diamond-cubic Ge [Fd-3m], Li on Ge's site, charge -1, 2 unpaired electrons / hybrid DFT (HSE06) (remark: rough, as its electronic state depends on the k-points; rough, as an atom is too loosely held to be harmonic) / Li–Ge stretching force constant for the nearest Ge atom 4.1 eV/Å² / k_stretch(Li–Ge) for the 2nd–4th closest Ge atoms to Li 3.2 eV/Å²